Calculated properties

At the rev-vdW-DF2 level, the reaction CH3CH2CH* → CH3CH2C* + H* on Si-terminated IrSi(011) (axes b < a < c) (remark: this method missed its lab check) shows an intrinsic activation energy of the surface step, from the adsorbed reactant of 1.12 eV.